crystal & space group & method & result \\
\hline
tetragonal Ca$_3$ScPt$_4$ & P4/mmm & r2SCAN & Sc 3d orbital occupancy per atom 1.8; normalized first moment of the occupied Sc 3d projected density of states about E$_F$ -3.12 eV; Pt 5d orbital occupancy per atom 9.4; normalized first moment of the occupied Pt 5d projected density of states about E$_F$ -2.95 eV \\
cubic Sm$_3$Ir$_4$Sn$_{13}$ & Pm$\bar{3}$n & r2SCAN & Sn 5p orbital occupancy per atom 2.6; normalized first moment of the occupied Sn 5p projected density of states about E$_F$ -3.45 eV \\